DFT results

Within RPBE//rev-vdW-DF2, the reaction Ti(N(CH3)2)2(Cp)* → Ti(N(CH3)2)(Cp)* + N(CH3)2* on Al-terminated Al3Ti(110) (remark: this method puts whole depositions too far uphill) is found to have a ΔE of reaction with adsorbates at infinite separation of -0.65 eV.

Within ωB97M-V//ωB97X-D3(BJ), the gas-phase dissociative ionization e⁻ + 1,4-C6H4(NH2)2 → C6H7N2 (SMILES [NH]c1ccc(N)cc1) + H⁺ + 2 e⁻ (parent molecule: 1,4-diaminobenzene) is found to have a thermochemical reaction threshold ΔE(0 K) of 17.10 eV.

SiF* dissociation to F* and Si* on CoSi(100) with mixed Co/Si termination was studied in RPBE//rev-vdW-DF2, where its transition-state energy relative to the adsorbed reactant equals 0.76 eV.

The reaction O-H* + GaMe3 → O-GaMe2* + CH4 (first ligand exchange) on hydroxylated ZrO₂ (monoclinic) (-111), 4.5 bridging OH/nm^2 (1.33 nm² cell) was studied in r²SCAN+rVV10, where its new Ga-O bond length in the product equals 1.95 angstrom.

Within r²SCAN+rVV10, the reaction Si-O + H2O → Si-OH + H-O of one molecule with one Si-O bond in organosilicate glass (SiCOH) with one methyl group to three Si (modelled as Si30C10O55H30) (at one 1.6 Å bond picked as typical, with the attacked Si bonded to 4 O, and the leaving O to 2 Si at an angle of 145° to the bond) (remark: not checked against measurements; the glass is a bond-switching model) is found to have an energy of the molecular precursor state relative to the gas-phase molecule plus the empty glass of -0.37 eV.

Within r²SCAN, a Ga atom (bonded to 5 O; to 6 O without the defect; 3.82 Å from the defect) at an O vacancy holding one H (charge -1; as H on metal; the missing O was bonded to 3 Ga; nearest metals Ga at 1.8 Å, Ga at 2.0 Å, Ga at 2.3 Å, In at 2.8 Å and Ga at 2.9 Å) in amorphous phase of In-Ga-Zn-O with 1:4:1 cation stoichiometry (remark: not checked against measurements; a learned potential made the glass; metals trap two of the electrons, and in HSE06 such forms are almost never as stable as charge +1; includes a lasting rearrangement of the glass; without the cell's charged background, about 0.2 eV higher per unit of positive charge; with the core hole its sign may differ) is found to have a Ga 1s binding energy shift in the initial-state approximation, relative to the Ga mean in the pristine film of -0.21 eV and an initial-state Ga 1s core-level binding energy shift relative to the same atom in the defect-free structure of 0.29 eV.

Within ωB97M-V//ωB97X-D3(BJ), the gas-phase dissociation AsH2(vinyl)⁺ → AsH2 + C2H3⁺ (remark: not checked against measurements) is found to have a ΔE_diss(0 K) of 2.67 eV.

PdBa (space group Cmcm) (r2SCAN structure, axes a < c < b) was studied in r²SCAN + Boltzmann transport with a constant mean free path (remark: not checked against measurements), where its three-axis average of the transverse orbital MR at a field-mean free path product of 100 T nm equals 7.0 %, its three-axis average of the transverse orbital MR at a field-mean free path product of 1000 T nm equals 160 %, its orbital LMR at B × MFP = 100 T nm (mean of three axes) equals 2.4 % and its orbital LMR at B × MFP = 1000 T nm (mean of three axes) equals 25 %.

an adlayer of RuCp on Ru(10-15) (1.69 nm² cell) was studied in r²SCAN+rVV10//rev-vdW-DF2 (remark: not checked against measurements; a forced packing, past saturation), where its integral formation energy per adsorbate at 4.7 nm⁻², Ru(s)/CH₄(g)/H₂(g) references equals 5.66 eV.

the (10-15) twin boundary of WC-structured TaN was studied in PBEsol (remark: not checked against measurements), where its work of separation (W_sep) equals 4.95 J m⁻².

Within transition-state theory on optB88-vdW//r²SCAN+rVV10, tricarbonyl(trimethylenemethane)ruthenium adsorbed on a full inhibitor layer of tris(dimethylamino)(methyl)silane (bound by SiMe(NMe2)3 + H* → SiC5H15N2* + C2H7N; 1.4 per nm²), less one molecule per cell, on amorphous SiO2 with 4.1 OH per nm² (1.45 nm² cell, gas at 10 Pa) (remark: not checked against measurements; one patch of a glass that a learned potential made; the slab has a lower form; with estimated vibrations) is found to have a lg θeq for molecular adsorption at 250 °C, with no reactions considered of -5.0.

CH2N adsorbed on Mo/Si-terminated tetragonal MoSi2(110) was studied in rev-vdW-DF2, where its total net Bader charge summed over the adsorbate atoms equals -1.50 e, its work-function difference between the surface with and without the adsorbate, one adsorbate per 1.25 nm² equals -0.14 eV and its wavenumber of the stiffest harmonic adsorbate mode equals 3079 cm⁻¹.

The reaction SiMe3(NHSiMe3) → SiMe3* + NHSiMe3* (SiMe3(NHSiMe3) = hexamethyldisilazane) on clean TiN (100) facet (1.16 nm² cell) was studied in rev-vdW-DF2//r²SCAN+rVV10 (remark: r2SCAN+rVV10 missed its lab check on barriers; crowded by its periodic images), where its surface reaction barrier starting from the adsorbed state equals 1.39 eV and its transition-state energy relative to the separated reactants equals 0.62 eV.

the reaction RuCp2* + H* → Ru(Cp)* + CpH* on Al-terminated RuAl(100) was studied in harmonic transition-state theory on optB88-vdW//rev-vdW-DF2 (remark: the same calculation in rev-vdW-DF2 missed its lab check on barriers; the path may rise further; only an estimate, as no saddle converged), where its log10 of the forward rate constant in s⁻¹ at 200 °C, per site at unit coverages equals -5.7, its log10 of the forward rate constant in s⁻¹ at 300 °C, per site at unit coverages equals -2.8, its log10 of the forward rate constant in s⁻¹ at 400 °C, per site at unit coverages equals -0.7 and its base-10 logarithm of the per-site reverse rate constant in s⁻¹ at 300 °C and unit coverages equals -18.9.

A Ga atom (bonded to 4 O at 1.82 to 1.89 Å) in amorphous phase of In-Ga-Zn-O with 2:2:1 cation stoichiometry (defect-free, quenched sample 6) was studied in HSE06 on r²SCAN geometries (remark: such values missed their lab check; a learned potential made the glass), where its ⁷¹Ga quadrupole coupling C_Q (eQV_zz/h) equals 13.1 MHz.

Within r²SCAN ΔSCF, a hydroxyl's O at interstitial H (charge -1; with two electrons trapped on metals) in amorphous In-Ga-Zn oxide (In:Ga:Zn = 2:1:1) (remark: a learned potential made the glass; without the cell's charged background, about 0.2 eV higher per unit of positive charge; most sites may ionize in a larger cell; some sites aren't minima in HSE06; most sites include a lasting rearrangement of the glass; most sites are probably less stable than at charge +1) is found to have an average O 1s binding energy shift of the 3 O atoms coordinated by 1 In, 1 Ga and 1 Zn, with respect to the O average in the defect-free film of 2.01 eV and a ΔEB(O 1s) averaged over the 3 sites with a first coordination shell of 1 In and 2 Zn, measured from the mean O value in the film without defects of 0.86 eV.